Computed values

| formula | space group | case | functional | remark | computed band gap [eV] | measured |
|---|---|---|---|---|---|---|
| Ni2FeS4 | C2/m | - | GGA-PBEsol | doubtful: it relaxed to a cell whose proportions differ from the given one's by over 8% | 0.00 | - |
| rock-salt PbS | - | - | LDA | - | 0.39 | band gap = 0.41 eV (direct) |
| Mg3CaO4 | Pmmm | - | DD-r²SCANH | - | 7.33 | - |
| Be4Li2NaKSb2P2 | Cm | - | optB88-vdW | doubtful: the gap is so narrow that the bands may be crossed or inverted | 0.11 | - |
| AlGa4N2As3 | R3m | - | HSE | - | 0.00 | - |
| rutile-type ZrO2 | - | - | HSE | - | 5.23 | ZrO2 (phase not stated): band gap = 5.8 eV (indirect) |
| HfMgN2 | I4_1/amd | +2.4% [100] uniaxial strain | GGA-PBEsol | doubtful: two programs disagree under PBEsol | 0.72 | - |
| ordered In0.2Ga0.8Sb | I-4m2 | - | optB88-vdW | - | 0.00 | - |
| RhScLa | P4/nmm | - | HSE | - | 0.00 | - |
| SnAg2BeSe4 | I-42m | keeping the BeAg2SnS4 lattice | HSE | - | 0.95 | - |
| InZrLa2O | P4/mmm | - | HSE | - | 0.00 | - |
| ordered CaS0.5Se0.5 | P4/mmm | +1.5% biaxial strain parallel to (001) | HSE | - | 3.26 | - |